{"compound": "(110)-oriented HfNbMnCo surface", "space_group": "F-43m", "system": "8.7 Å slab", "method": "DFT-r2SCAN", "electronic density of states near the Fermi level (within about 0.2 eV) [states/eV per atom]": 0.689, "spin polarization P close to the Fermi level [%]": -1.00, "max. atomic spin moment ms [μ_B]": 3.686}
{"compound": "FeCo4Ni3", "space_group": "R3m", "method": "DFT-PBEsol", "average volume per atom [Å3/atom]": 10.5}
{"compound": "(110)-oriented SnPtGe surface", "space_group": "F-43m", "system": "8.8 Å slab", "method": "PET-MAD-S 1.6 (machine-learned potential)", "surface energy σ [J/m²]": 0.79}
{"compound": "TiMo3", "space_group": "Fm-3m", "method": "PET-OMat-S (machine-learned potential)", "average volume per atom [Å3/atom]": 15.7}
{"compound": "Ni3AuO", "space_group": "Pm-3m", "system": "Ga substituting for Au, 1-in-7 replacement", "method": "SG4", "electronic density of states near the Fermi level (within about 0.4 eV) [states/eV per atom]": 1.160}
{"compound": "monoclinic BaIrO3", "space_group": "C2/m", "system": "Cl substituting for O (site 1 of 6), 1 in 18", "method": "DFT-PBEsol", "unit cell dimension a [Å]": 9.865, "lattice constant b [Å]": 5.778, "lattice parameter c [Å]": 15.52, "doped-site bond distance d_avg, averaged over the 2 nearest neighbours [Å]": 2.426, "change in average atomic volume [%]": 3.260}
{"compound": "BaBePH", "space_group": "P3m1", "method": "rVV10+SOC", "CBM effective mass [mₑ]": 0.87}
{"compound": "Ca2LaZn2Ga2", "space_group": "R-3m", "method": "DFT-HSE06", "remark": "doubtful: it includes the strain energy of another functional's geometry", "ΔEf [eV atom⁻¹]": -0.45}
{"compound": "BaSr3Ir4", "space_group": "Pm", "method": "BEEF-vdW", "ΔEf [eV atom⁻¹]": -0.28}
{"compound": "(101)-oriented Mg4GaSn surface", "space_group": "P4/mmm", "system": "7.6 Å slab", "method": "SevenNet-l3i5 (machine-learned potential)", "surface energy σ [J/m²]": 0.41}
{"compound": "Mg2YPd5", "space_group": "I4/mmm", "method": "DFT-r2SCAN", "electronic density of states near the Fermi level (within about 0.4 eV) [states/eV per atom]": 0.314}
{"compound": "(010)-oriented Y2ZnSn surface", "space_group": "P21/m", "system": "8.4 Å slab", "method": "DFT-r2SCAN", "surface energy σ [J/m²]": 1.15}
{"compound": "La2Fe3", "space_group": "P-3m1", "system": "Ru substituting for Fe (6-fold site), 1-in-18 replacement", "method": "DFT-r2SCAN", "ΔE_sub [eV]": -0.35}
{"compound": "(010)-oriented TmSeO3Cl surface", "space_group": "Pnma", "system": "10.3 Å slab", "method": "DFT-PBEsol", "magnetic moment [μ_B/atom]": 0.33}
{"compound": "ordered ReS0.5SeTe0.5", "space_group": "P-1", "system": "two-dimensional crystal, thickness of 2 layers", "method": "PET-OMat-S+D3(BJ) (machine-learned potential)", "cleavage energy [J/m²]": 0.52}
{"compound": "(101)-oriented L10 VIr surface", "space_group": "P4/mmm", "system": "8.7 Å slab", "method": "DFT-HSE06", "theoretical VBM–CBM gap [eV]": 0.00}
{"compound": "(010)-oriented Sn5HgSe6 surface", "space_group": "C2/m", "system": "12.5 Å slab", "method": "DFT-r2SCAN", "E_vac − E_VBM [eV]": 4.48}
{"compound": "K2Pt", "space_group": "Fm-3m", "method": "DFT-HSE06", "theoretical VBM–CBM gap [eV]": 2.17}
{"compound": "(010)-oriented LiMnF4 surface", "space_group": "P21/c", "system": "4.6 Å slab", "method": "DFT-r2SCAN", "theoretical VBM–CBM gap [eV]": 2.64}
{"compound": "MgZrPtPd", "space_group": "F-43m", "system": "neutral Pt-on-Zr antisite, 32 atoms per supercell", "method": "DFT-PBEsol", "electronic density of states near the Fermi level (within about 0.4 eV) [states/eV per atom]": 0.568}
{"compound": "LaCuCdAs2", "space_group": "P3m1", "method": "DFT-HSE06", "theoretical maximum bandgap in the neighbourhood of the Fermi energy [eV]": 0.637, "theoretical gap between the highest occupied and lowest unoccupied levels [eV]": 0.637}
{"compound": "(11-20)-oriented Sc2SbTe surface", "space_group": "R3m", "system": "4.0 Å slab", "method": "DFT-r2SCAN", "average nearest-neighbor distance ⟨dNN⟩ [Å]": 2.800, "distance between the top and bottom atomic planes of the slab [Å]": 2.759, "shortest interatomic distance d_min [Å]": 2.776}
{"compound": "UFe8Al4", "space_group": "C2/m", "system": "neutral Al-on-Fe antisite (site 2 of 2), supercell size: 26 atoms, reference: pure elements", "method": "DFT-r2SCAN", "remark": "doubtful: it includes the strain energy of another functional's geometry", "defect formation energy [eV]": -1.33}
{"compound": "ordered RbO2I0.75Cl0.25", "space_group": "Imm2", "method": "BLYP", "remark": "doubtful: it includes the strain energy of another functional's geometry", "ΔE_mix vs. Cmcm RbO2Cl and Cmcm RbO2I [meV atom⁻¹]": 8.645}